Calculated properties

Formula & Symmetry & Case & Theory & Workfunction [eV] \\
\hline
C3N2Ti6(110) slab & C2/m, monoclinic & thickness t = 13.0 Å & r²SCAN & 2.89 \\
tin mercury sulfide (SnHgS2) & P-1, triclinic & (100) facet, thickness t = 3.7 Å & GGA-PBEsol & 5.64 \\